DFT results

Calculations on MoH2(EtCp)2 adsorbed on Mo(110) precovered with 9.1 H per nm² (surface cell area 1.75 nm²) with RPBE//rev-vdW-DF2 (remark: the same calculation in rev-vdW-DF2 missed its lab check on clean surfaces; an adsorbate's ring lies on the surface, and has nearly left its metal; it may split as it lands) yield a shift in adsorption energy vs. the clean surface (positive if weaker) of 0.48 eV.

Calculations on Ru(tmm)(CO)3 adsorbed on Ru(10-15) precovered with 8.9 NH per nm² (1.69 nm² cell, tmm: trimethylenemethane) with rev-vdW-DF2 (remark: this method missed its lab check on clean surfaces; it may split as it lands) yield a shift in adsorption energy vs. the clean surface (positive if weaker) of 2.80 eV.

With r²SCAN+rVV10//rev-vdW-DF2, we obtain for Rh(acac)(CO)2 adsorbed on Rh(211) precovered with 7.3 CO per nm² (1.78 nm² cell, acac: acetylacetonate) (remark: the same calculation in rev-vdW-DF2 missed its lab check on clean surfaces; an adsorbed state may be short-lived; the slab's lower magnetic state isn't used; it binds differently on the clean surface) a shift in adsorption energy vs. the clean surface (positive if weaker) of 1.67 eV.

Calculations on SiH<sub>3</sub>CH<sub>3</sub>(ads) on C54-TiSi<sub>2</sub>(111) (Si-term., 17.6 Ti/nm² preadsorbed) (surface cell area 1.36 nm²) with optB88-vdW//rev-vdW-DF2 (remark: the same calculation in rev-vdW-DF2 missed its lab check on clean surfaces; the program warned about an electronic state; an adsorbed state may be short-lived; it may split as it lands; it binds differently on the clean surface) yield a shift in adsorption energy vs. the clean surface (positive if weaker) of -1.69 eV.

With rev-vdW-DF2, we obtain for SiH<sub>3</sub>N(CH<sub>3</sub>)<sub>2</sub> adsorbed on the Mo-precovered (19.4 nm⁻²), Si-terminated (112) surface of tetragonal MoSi<sub>2</sub> (surface cell area 1.24 nm²) (remark: this method missed its lab check on clean surfaces; the surface itself rearranges; the layer rearranges into a lower form than its reference; an adsorbed state may be short-lived; it may split as it lands; it binds differently on the clean surface) a shift in adsorption energy vs. the clean surface (positive if weaker) of -2.47 eV.

Calculations on SiHCl<sub>3</sub> adsorbed on Si-terminated CoSi<sub>2</sub>(111) precovered with 0.7 iPr-dad per nm² (1.49 nm² cell, iPr-dad: 1,4-diisopropyl-1,4-diazabutadiene) with optB88-vdW//rev-vdW-DF2 (remark: the same calculation in rev-vdW-DF2 missed its lab check on clean surfaces; the clean surface's cell may differ in width) yield a shift in adsorption energy vs. the clean surface (positive if weaker) of -0.14 eV.

With r²SCAN+rVV10//rev-vdW-DF2, we obtain for SiH<sub>2</sub>I<sub>2</sub> adsorbed on a Co/Si-terminated CoSi(100) slab already carrying 3.2 Me-amd per nm² (1.56 nm² cell, Me-amd: N,N'-dimethylacetamidinate) (remark: the same calculation in rev-vdW-DF2 missed its lab check on clean surfaces; it may split as it lands; an adsorbate has partly split; an adsorbed state may be short-lived; the layer has a lower arrangement that the search missed; the slab's lower magnetic state isn't used; the clean surface's cell may differ in width; it binds differently on the clean surface) a shift in adsorption energy vs. the clean surface (positive if weaker) of 2.11 eV.

Calculations on O<sub>2</sub> on the (111) face of iridium precovered by N,N′-dimethylacetamidinate at 2.5 per nm² (1.61 nm² cell, Me-amd: N,N'-dimethylacetamidinate) with optB88-vdW//rev-vdW-DF2 (remark: the same calculation in rev-vdW-DF2 missed its lab check on clean surfaces; an adsorbed state may be short-lived; the clean surface's cell may differ in width) yield a shift in adsorption energy vs. the clean surface (positive if weaker) of -0.36 eV.

With r²SCAN+rVV10//rev-vdW-DF2, we obtain for SiH3SiHSiH3 adsorbed on Si-terminated TaSi2(10-12) precovered with 6.5 I per nm² (1.53 nm² cell) (remark: the same calculation in rev-vdW-DF2 missed its lab check on clean surfaces; the surface itself rearranges; the layer rearranges into a higher form than its reference, and a lower one may exist; an adsorbate has partly split; an adsorbed state may be short-lived; the search may have missed a lower arrangement of the layer) a shift in adsorption energy vs. the clean surface (positive if weaker) of 2.06 eV.

Calculations on AlCl₃ on NiAl(110), Al/Ni-terminated, precovered with EtCp at 3.0 nm⁻² (lateral cell area: 1.64 nm²) with RPBE//rev-vdW-DF2 (remark: the same calculation in rev-vdW-DF2 missed its lab check on clean surfaces; the clean surface's cell may differ in width; it binds differently on the clean surface) yield a shift in adsorption energy vs. the clean surface (positive if weaker) of 0.62 eV.

Calculations on EtCp adsorbed on Ni/Si-terminated NiSi(111) precovered with 1.9 (EtCp) per nm² (1.54 nm² cell) with r²SCAN+rVV10//rev-vdW-DF2 (remark: the same calculation in rev-vdW-DF2 missed its lab check on clean surfaces; the clean surface's cell may differ in width) yield a shift in adsorption energy vs. the clean surface (positive if weaker) of 0.27 eV.